First-principles data

Calculations on a Si antisite on the C site adjacent to a vanadium-on-Si substitution in 4H-silicon carbide (4H polytype, charge +1, C3v symmetry) with DFT-r2SCAN yield an average Si–Si bond length over 3 bonds to the defect Si of 2.197 angstrom and a total magnetic moment (spin contribution) of 0 μB.